amorphous form of Ga2O3, O atom (bonded to 3 Ga; 2.68 Å from the defect) at interstitial H (charge -1; as H on metal; nearest metals Ga at 1.6 Å, Ga at 2.0 Å, Ga at 2.7 Å, Ga at 2.9 Å and Ga at 2.9 Å) by r²SCAN (remark: not checked against measurements; a learned potential made the glass; usually not the lowest form at this charge; without the cell's charged background, about 0.2 eV higher per unit of positive charge; with the core hole its sign may differ) => O 1s XPS binding energy shift (initial-state approximation) referenced to the mean of all O sites in the defect-free film -0.66 eV, O 1s BE shift (initial state only, same atom, defective minus pristine) -0.03 eV
C on O's site with added H near the interface of amorphous SiO2 on β-Ga2O3(-201), 3.2 Å into the β-Ga2O3 from interface 1 by HISS (remark: one site in one model; includes a wider rearrangement of the stack; an unsure charge correction; not checked against measurements) => detachment energy of hydrogen as a free atom, with the charge state staying at +4 0.69 eV
Al3Sc (scandium trialuminide) (Pm-3m, no. 221), Mg on Al's site at the coherent twin boundary on (111), twinned by reflection, its bulk site taken as zero by RPBE on rescaled r²SCAN geometries (VASP) (remark: not checked against measurements; the reference site may not be converged) => segregation energy at a site with 8 aluminum and 4 scandium neighbours, 0.0 Å from the fault centre 0.039 eV, segregation energy at a site with 8 aluminum and 4 scandium neighbours, 2.3 Å from the fault centre 0.015 eV
gaseous Mo(OH)4, name: tetrahydroxomolybdenum by binary-encounter-Bethe (BEB) theory on G0W0 levels//ωB97X-D3(BJ) (remark: not checked against measurements) => Maxwellian EII rate coefficient at kT_e = 2 eV 3.8e-16 m³/s, Maxwellian EII rate coefficient at kT_e = 3 eV 2.8e-15 m³/s, Maxwellian EII rate coefficient at kT_e = 5 eV 1.7e-14 m³/s, Maxwellian EII rate coefficient at kT_e = 10 eV 8.9e-14 m³/s
clean Pt(111), ordered monolayer of the thiol C10H5F17S (R-SH → RS* + ½ H2, R = 1H,1H,2H,2H-perfluorodecyl) by rev-vdW-DF2 (remark: not checked against measurements; a small difference, which magnifies errors) => reaction energy per additional molecule as coverage goes from 2.50 to 3.00 nm⁻² (negative if favourable) -1.3 eV, reaction energy per additional molecule as coverage goes from 3.00 to 3.75 nm⁻² (negative if favourable) -2.0 eV
reaction Hf(Cp)* + H* → Hf* + CpH* on Hf/N-terminated HfN(100) by r²SCAN+rVV10//rev-vdW-DF2 (remark: this method puts whole depositions too far uphill) => reaction energy at infinite separation of the adsorbed species 1.72 eV
surface reaction cyclo[C(CH2CH3)(SiI)CHCHCHCH](ads) → cyclo[C(CH2CH3)(Si)CHCHCHCH](ads) + I(ads) on CoSi2(110) with mixed Co/Si termination by harmonic transition-state theory on RPBE//rev-vdW-DF2 => log10 k_fwd (s⁻¹) at 200 °C 9.0, log10 k_fwd (s⁻¹) at 300 °C 9.8, log10 k_fwd (s⁻¹) at 400 °C 10.3, log10(k_rev/s⁻¹) at 300 °C, per site at unit coverages 3.8
MoSi2 (moly disilicide) (I4/mmm, no. 139), S_i migration, highest saddle point along the three-dimensional migration path, S adjacent to 4 Si and 4 Mo by r²SCAN => energy ħω of the lower of the two S modes transverse to the diffusion path (frozen lattice) 34 meV, higher S vibrational frequency ħω normal to the jump path in a rigid host lattice 36 meV
aqueous-phase scission of the gallium–arsenic bond in Ga(OH)2(H2O)-AsH2 (a molecular model for GaAs) by HCl, 3 additional explicit water molecules, 1 M preassociated etchant, incoming ligand binds to the metal first by r²SCAN-D4/SMD//B3LYP-D4 (remark: this method missed its lab check; includes the metal's uptake of water; the metal may hold too few waters) => Gibbs free energy of the reactant complex relative to the separated reactants at 25 °C -29.7 kJ mol⁻¹, ΔG_TS1 relative to the sum of the isolated reactants (Ga–Cl bond making, T = 25 °C) -8.5 kJ mol⁻¹, Gibbs free energy at 25 °C of intermediate Int1 (after the metal binds a new ligand other than water, before bond cleavage) referenced to the infinitely separated reactants -54.5 kJ mol⁻¹, ΔG of TS2 vs. separated reactants (H transfer, 25 °C) 13.6 kJ mol⁻¹, relative Gibbs energy ΔG of INT2 (bond uncleaved, incoming non-water group bound to the metal, 25 °C, separated reactants as zero) -18.0 kJ mol⁻¹, Gibbs energy ΔG of the post-reactive complex relative to the reactants at infinite separation (25 °C) -37.1 kJ mol⁻¹
InGaZnO4:V (R3m, 11.1% substitution on the In site, [V] = 1.4×10²¹ cm⁻³), host crystal with unmixed Ga and Zn layers at its undoped r2SCAN lattice constants, regularly spaced neutral dopants on sites with mirror symmetry only, without spin-orbit effects by TASK on r²SCAN geometries (remark: not checked against measurements; another form is close in energy, and other methods may prefer it; the relaxation didn't fully converge) => electron–dopant scattering potential (rms matrix element × cell volume) for states 0.73 Å⁻¹ apart and 1.51 eV from the band edge 46 eV Å³
amorphous Al3O3N network, reaction Al-N + H2 → Al-H + H-N of one molecule with one Al-N bond, at one 2.04 Å bond picked for a low transition state, with the attacked Al bonded to 1 O and 3 N, and the leaving N to 4 Al at angles of 107°, 110° and 112° to the bond, with the molecule beside it, before it reacts by r²SCAN+rVV10 (remark: a learned potential made the glass) => attacked-Al Bader charge 2.42 e, Bader charge q(N) of the leaving atom -2.36 e, Bader charge q of the attacking H from the incoming molecule -0.02 e, q_Bader(transferred H) -0.03 e
ligand redistribution MoHCl4(g) + SiH4(g) → MoH2Cl3(g) + SiH3Cl(g) by transition-state theory with Eckart tunneling on PW6B95-D3(BJ)//ωB97X-D3(BJ) (ωB97X-V for some structures) (remark: not checked against measurements) => log₁₀ of the second-order rate constant (cm³ molecule⁻¹ s⁻¹) in the infinite-pressure limit at 100 °C -19.4, log₁₀ of the second-order rate constant (cm³ molecule⁻¹ s⁻¹) in the infinite-pressure limit at 200 °C -18.2, log₁₀ of the second-order rate constant (cm³ molecule⁻¹ s⁻¹) in the infinite-pressure limit at 300 °C -17.4, log₁₀ of the second-order rate constant (cm³ molecule⁻¹ s⁻¹) in the infinite-pressure limit at 400 °C -16.8
indium aluminum arsenide InAl3As4 (P-43m, no. 215), Ti atom occupying an Al lattice site, alloy with an ordered atomic arrangement by HSE06 (remark: this method missed its lab check) => highest stable defect charge state 1 e, q_min (lowest stable charge state) -1 e
planar-constrained hexagonal h-AlN with 33.3% of the cations replaced by Y, in-plane lattice fixed to that of wurtzite (0001) at 0% biaxial strain, one Al32Y16N48 special quasirandom structure by LDA (remark: the same calculation in HSE06 missed its lab check) => calculated energy gap (counting any defect levels) 1.46 eV
near-interfacial O_i defect in a heterostructure of HfO2/SiO2 on Si0.75Ge0.25(001) epitaxially strained to Si, 0.0 Å into the Si0.75Ge0.25 from interface 1, the upper (001) face of Si0.75Ge0.25 against SiO2, bonded to 2 Si at charge 0, bonded to 2 Si at charge -2 by r²SCAN (remark: one site in one model; one charge is only metastable; its rebonding leaves an atom further out short of a bond; the defect moves or rebonds away from this site; not converged with the cell's size; the same calculation in HSE06 missed its lab check) => E(0/-1) − EV, with EV of Si0.75Ge0.25 2.63 eV, E(0/-2) − EV, with EV of Si0.75Ge0.25 1.70 eV
GaN (10-10) surface, otherwise clean, reaction OH* + H* → O* + H2(g) (elimination from an adsorbed fragment; the group's H leaves with the other site's H, and its O atom bonds to that site) at two bonded surface atoms (Ga-OH and N-H), A = 1.32 nm² per surface cell by HSE06-D3(BJ)//r²SCAN+rVV10 (remark: not checked against measurements) => ΔE_rxn (separated products) 4.68 eV, energy change of reaction up to the adsorbed products 4.47 eV, desorption energy of the gaseous product 0.20 eV
initially bare MgO(100) with 2.8 O per 100 Å² replaced by S, reaction O(surface) + H2S(g) → S(surface) + H2O(g), surface area of 1.41 nm² per cell by r²SCAN+rVV10 (remark: not checked against measurements) => mean reaction energy between zero coverage and this coverage 0.33 eV, mean differential reaction energy over the coverage step from 0.7 per nm² to this coverage 0.39 eV
amorphous Al2O3 on an amorphous InGaZnO4 substrate, Al atom (bonded to 4 O at 1.67 to 1.89 Å; 2.7 Å from the defect's centre; 4.1 Å into the amorphous Al2O3 from the interface) at an O vacancy with added N (charge +5; 1.8 Å into the amorphous Al2O3 from the interface) in a stack by r²SCAN ΔSCF on HSE06 geometries (remark: atoms' shifts narrowly missed their lab check; one small model of the interface; includes a wider rearrangement of the stack; an unsure alignment; atoms move off their sites; the frozen core made Al's shifts 12% off in test molecules) => change in the same atom's Al 2p binding energy on introducing the defect 1.65 eV
single Ge interstitial in amorphous sp² BN, charge state 0, ground-state site in each structural model, averaged over models by r²SCAN (remark: the glass is a bond-switching model; the guest binds to a flaw of the glass in some cells) => Bader effective charge of Ge, positive for electron loss 0.83 e, total magnetic moment 0.0 Bohr magnetons
rutile SnO2 (P42/mnm), Cr on Sn's site, net spin 2 μB at charge 0 and 3 μB at charge -1 by HSE06 (remark: such values missed their lab check) => emission linewidth at 0 K for hole capture by the -1 charge state 0.56 eV
Nb (niobium metal), Nb vacancy adjacent to Sn at a substitutional site, ground-state configuration along the migration path by PBEsol (remark: a rival form or path lies close; this method missed its lab check) => trace of the relaxation volume tensor -5.1 Å^3
single Mn adatom on single-layer WSe2 with its in-plane lattice constant expanded by 3% in both directions by r²SCAN+rVV10 (remark: may depend on the cell and k-mesh) => d(ad–Se), shortest, most stable site 2.64 Å, perpendicular height over the clean surface's highest atom, in the most favorable site 1.69 Å, Bader charge at the most stable site 0.69 e, unsigned Hirshfeld spin moment of the adatom in its ground-state adsorption site 5.37 Bohr magnetons
Ga vacancy near the Al2SiO5/GaN(0001) interface, 1.5-Å depth in GaN relative to interface 2, (000-1) (N-polar) GaN face adjoining Al2SiO5, bonded to 4 N atoms by HISS (remark: one site in one model; the same calculation in HSE06 missed its lab check) => E(-1/-2) − EV, with EV of GaN 2.48 eV
GaP (gallium(III) phosphide), Sb atom occupying a Ga lattice site, total spin moment of 1 μB in the +1 charge state and 0 μB in the 0 charge state by HSE06 (remark: such energies were too low in their lab check) => vertical emission energy for radiative capture of an electron by the defect in charge state +1 0.62 eV, Franck-Condon photoionization energy for electron release from charge 0 1.19 eV, vertical emission energy for radiative hole capture at charge state 0 1.07 eV, optical ionization energy (vertical) for hole detrapping from charge +1 1.64 eV
low quartz SiO2(10-10) with 7.6 vicinal hydroxyls per nm², N atom (in C2H8N, which has no bond to the surface; bonded to 2 H and 2 C; donating 2 H bonds to O) of reacted HNMe2 (turned into C2H8N (with H from the slab, with no bond to the surface)), 0.76 nm⁻² coverage by r²SCAN+rVV10 (remark: other products may be lower) => shortest N-H bond distance 1.03 Å, maximum N–H bond length 1.14 Å, internuclear distance of the nitrogen-carbon bond 1.47 Å, H-to-acceptor separation in the shortest hydrogen bond donated to oxygen 1.36 Å, perpendicular height above the outermost heavy atom of the adsorbate-free substrate 1.6 Å
CH2C(O)CHC(CH2)O adsorbed on Al/Ru-terminated RuAl(110) by optB88-vdW//rev-vdW-DF2 (remark: the same calculation in rev-vdW-DF2 missed its lab check) => formation energy relative to CH4(g), H2O(g) and H2(g) 4.28 eV
product complex of the gas-phase protolysis InCp + HI → InI + CpH, S = 0 by ωB97X-D3(BJ) => In–C separation for the bond that undergoes scission in the reaction 3.18 Å, Mayer bond order for the indium–carbon bond that undergoes cleavage in the reaction 0.24, H–I separation for the bond that undergoes scission in the reaction 5.57 Å, Mayer bond order for the hydrogen–iodine bond that undergoes cleavage in the reaction 0.00, In–I distance (bond formed in the reaction) 2.74 Å, Mayer bond order of the In–I bond formed in the reaction 0.90
amorphous SiOCN (hydrogen content 11 at.%, cell composition Si40O40N18C10H14), reaction Si-N + HBr → Si-Br + H-N of one molecule with one Si-N bond, bond of 1.75 Å with low transition-state and product energies, the attacked Si with 2 O and 2 N, the leaving N in 3-fold Si coordination at 125° and 126° to the bond by r²SCAN on r²SCAN+rVV10 geometries (remark: not checked against measurements; the glass is a bond-switching model) => reactant complex energy with respect to the isolated molecule and the empty glass -0.28 eV
perovskite CaTiO3 with 1 La for Ca and 1 Sc for Ti in 8 formula units, one quasi-random cell, stress-free, space group P1, pseudocubic axes a ≤ b ≤ c by LDA (remark: not checked against measurements; the perovskite cell's tilts and polarity may come from its cation order) => average inter-octahedral bond angle at the shared anions 152.8 degrees, greatest deviation of any interaxial angle from 90° 1.2 degrees
decomposition of adsorbed CH3C to adsorbed CH3 and adsorbed atomic carbon on Al-terminated Ni2Al3(10-11) by RPBE//rev-vdW-DF2 (remark: not checked against measurements) => reaction energy at infinite separation of the adsorbed species -0.04 eV
single La interstitial in borosilicate glass containing four B per 15 Si atoms, q = +2, midgap Fermi level, mean over the most stable site in each supercell by PBEsol on r²SCAN geometries (remark: not checked against measurements; the glass is a bond-switching model) => solution energy relative to bulk La 0.25 eV, E_sol vs. isolated La atom -4.49 eV
Al2O3 on Al0.25Ga0.75N(0001), O atom (bonded to 3 Al at 1.76 to 2.04 Å; 2.1 Å from the defect's centre; 3.1 Å into the amorphous Al2O3 from the interface at the Ga face (0001) of Al0.25Ga0.75N) at an O vacancy (charge +2; 3.6 Å into the amorphous Al2O3 from the interface at the Ga face (0001) of Al0.25Ga0.75N) in a stack by PBEsol ΔSCF on HSE06 geometries (remark: atoms' shifts narrowly missed their lab check; one small model of the interface; the glass has partly ordered; includes a wider rearrangement of the stack) => ΔBE(O 1s) vs. the interior mean of defect-free amorphous Al2O3 0.38 eV, ΔE_init(O 1s) relative to the mean binding energy inside defect-free a-Al2O3 0.47 eV, total minus initial-state O 1s BE shift, both measured from the mean line inside the amorphous Al2O3 with the defect absent -0.09 eV